DFT results

r²SCAN+rVV10//rev-vdW-DF2 predicts that the reaction Ru(PF3)5* → Ru(PF3)4* + PF3* on Ru(0001) precovered with 3.8 N per nm² (1.59 nm² cell) (remark: the same calculation in rev-vdW-DF2 missed its lab check on clean surfaces' barriers; the barrier may be too high, as the path starts above the reactants' lowest state; further bonds break past the saddle) has an activation energy from the adsorbed reactant of 0.95 eV and a transition-state energy relative to the gas-phase reactant of 0.02 eV.

RPBE//rev-vdW-DF2 gives Rh(211): Rh(C2H4)2(acac)* -> Rh(C2H4)2* + acac* (acac: acetylacetonate) an activation energy from the adsorbed reactant of 0.17 eV and a transition-state energy relative to the gas-phase reactant of 0.13 eV.

RPBE//rev-vdW-DF2 predicts that the I-transfer step from adsorbed CH3CH2I to the Mo(110) surface, CH3CH2I* → C2H5* + I* has an activation energy from the adsorbed reactant of 0.31 eV and a transition-state energy relative to the gas-phase reactant of -0.24 eV.

optB88-vdW//rev-vdW-DF2 predicts that the reaction SiBr2Cl* → SiBrCl* + Br* on Si-terminated tetragonal MoSi2(112) (remark: the same calculation in rev-vdW-DF2 missed its lab check) has an activation energy from the adsorbed reactant of 0.23 eV.

rev-vdW-DF2 gives the reaction Ti(CH3CH(CH3)O)(CH3C(CH3)O)* → Ti(CH3CH(CH3)O)* + CH3C(CH3)O* on Si-terminated C54-TiSi2(111) (remark: this method missed its lab check; the barrier may be too low, as DFT didn't follow the whole path) an activation energy from the adsorbed reactant of 0.85 eV.

r²SCAN+rVV10//rev-vdW-DF2 predicts that the H-transfer step from adsorbed IrH(PF3)2 to the Ir(111) surface, IrH(PF3)2* → Ir(PF3)2* + H* (remark: the same calculation in rev-vdW-DF2 missed its lab check) has an activation energy from the adsorbed reactant of 0.15 eV.

r²SCAN+rVV10//rev-vdW-DF2 gives *CH3CHCH → *CH3CCH + *H on theta-CuAl2(001) (Al-terminated) (remark: the same calculation in rev-vdW-DF2 missed its lab check) an activation energy from the adsorbed reactant of 1.16 eV.

optB88-vdW//rev-vdW-DF2 gives the reaction CH3Br* → CH3* + Br* on Si-terminated NbSi2(10-12) (remark: the same calculation in rev-vdW-DF2 missed its lab check) an activation energy from the adsorbed reactant of 0.63 eV and a transition-state energy relative to the gas-phase reactant of 0.10 eV.